Computed values

crystal	symmetry	system	theory	remark	energy of substitution [eV]
Cs4KLiFe2F12	R-3m	Mn substituting for Fe, 1 in 4	HSE06	doubtful: it includes the strain energy of another functional's geometry	-0.11
Sr₂LuBiO₆	R3̄	point defect W_Bi, 1 of 4 replaced	N12	-	-4.64
Nb3MoN4	P-6m2	B substituting for N (next to 6 Nb), 1 in 16	PBEsol	-	1.71
Al₇P₂As₅	I4̄m2	point defect Zn_Al (site 2 of 4), 1 of 14 replaced	BEEF-vdW	doubtful: it includes the strain energy of another functional's geometry	1.36
BeLa₃AlS₇	P6₃	point defect Sn_Al, 1 of 4 replaced	r2SCAN+D3(BJ)	-	3.04
hexagonal barium titanium oxide	-	point defect Ag_Ti (site 1 of 2), 1 of 6 replaced	HSE06	doubtful: it includes the strain energy of another functional's geometry	12.66
orthorhombic MnAl₆	-	point defect Au_Mn, 1 of 4 replaced	BEEF-vdW	doubtful: it includes the strain energy of another functional's geometry	1.39
Bi3AsSe3	P21/m	Te substituting for Se (site 1 of 3), 1 in 12	LDA	doubtful: it includes the strain energy of another functional's geometry	0.14